{"compound": "SrPbTi2O6", "space_group": "I4mm", "method": "r2SCAN+rVV10", "shear modulus [GPa]": 76, "Young's modulus [GPa]": 192}
{"compound": "LiCuFeSnS₄", "space_group": "Pm", "method": "r2SCAN", "shear modulus [GPa]": 16, "Young's modulus [GPa]": 42}
{"compound": "AgAuHg", "space_group": "P3m1", "method": "r2SCAN+rVV10", "shear modulus [GPa]": 18, "Young's modulus [GPa]": 51}
{"compound": "AgMg2AlS4", "space_group": "Cmmm", "method": "r2SCAN+rVV10", "shear modulus [GPa]": 47.8, "Young's modulus [GPa]": 121}
{"compound": "LiIn₄P₃Te₂", "space_group": "I4̄m2", "method": "r2SCAN+rVV10", "shear modulus [GPa]": 20, "Young's modulus [GPa]": 53}
{"compound": "Sc3Au3Sb4", "space_group": "I-43d", "method": "r2SCAN", "shear modulus [GPa]": 35, "Young's modulus [GPa]": 93}
{"compound": "Lu₂Sn₄O₇", "space_group": "P2₁", "method": "r2SCAN", "shear modulus [GPa]": 26, "Young's modulus [GPa]": 61}
{"compound": "MoRe₃B₄", "space_group": "P3m1", "method": "r2SCAN", "shear modulus [GPa]": 209, "Young's modulus [GPa]": 521}